Simulation summary

Crystal	Space group	Case	Theory	Remark	Result	lab value
SnGeN2	P63/mmc	-	DFT-HSE06	-	theoretical E_gap 0.00 eV	-
La₂IrCuC	#123	-	SevenNet-0 (machine-learned potential)	-	polycrystalline shear modulus in the Voigt-Reuss-Hill approximation 13.29 GPa; VRH Young's modulus 37.93 GPa; elastic tensor component C11 100.5 GPa; elastic tensor component C12 52.11 GPa; elastic tensor component C13 68.78 GPa; elastic tensor component C33 304.1 GPa	-
Y2SSe2	C2/m	-	PET-MAD-S 1.6 (machine-learned potential)	without LO-TO splitting	highest Γ-point phonon frequency 265 cm^-1	-
ZrTi₇C₂N₂	#44	-	PET-MAD-S 1.6 (machine-learned potential)	-	E_form -1.11 eV per atom	-
Zn₃C	#166	-	DFT-r2SCAN	-	cell volume per atom 13.6 A^3/atom	-
Y2AgGe	Amm2	-	AM05	-	average DOS within approximately ±0.2 eV of the Fermi level 0.761 states/eV per atom; mean magnitude of the group velocity on the Fermi surface 2.694 10⁵ m/s	-
CaCu2AgZn2	P-3m1	-	SevenNet-l3i5 (machine-learned potential)	-	polycrystalline shear modulus in the Voigt-Reuss-Hill approximation 19.91 GPa; VRH Young's modulus 54.50 GPa; elastic tensor component C11 128.1 GPa; elastic tensor component C12 79.06 GPa; elastic tensor component C13 46.44 GPa; elastic tensor component C33 70.74 GPa	-
Rb₂HgGeSe₄	#121	-1.5% biaxial strain in the (100) plane	DFT-PBEsol	-	static dielectric constant κ 10.2	-
Hf₃Mg₂	#166	-	TM	-	average DOS within approximately ±0.2 eV of the Fermi level 1.190 states/eV per atom	-
KNa₄CuO₂Se	#123	-3% uniaxial strain along [001]	DFT (LDA)	-	total energy per atom referenced to zero strain 6.393 meV/atom; uniaxial stress σ (positive in tension) -3.639 GPa	-
β-PbO2	P42/mnm	+1.2% biaxial strain in the (100) plane	DFT-PBEsol	-	frequency of the lowest Γ-point optical mode (negative values denote imaginary frequencies) 25.12 cm^-1	-
Li2MnSnSe4	I-4	+1.5% biaxial strain in the (001) plane	PBEsol+U+SOC	-	maximum local spin moment 4.569 μB; highest atom-resolved orbital moment mL in absolute value 0.006 μB	-
CuNiO₂	#47	-	RPA@r2SCAN	doubtful: it includes the strain energy of another functional's geometry	E_form -0.82 eV per atom	-
Hf₂PS₂	#166	-	DFT (LDA)	-	E_form -1.56 eV per atom	-
Gd₃C	#71	-	DFT-PBEsol	-	E_form -0.16 eV per atom	-
wurtzite AlSb	P63mc	-0.75% biaxial strain in the (0001) plane	DFT-HSE06	-	theoretical minimum direct band gap 1.711 eV	unstrained AlSb (sphalerite, F-43m): smallest direct gap = 2.38 eV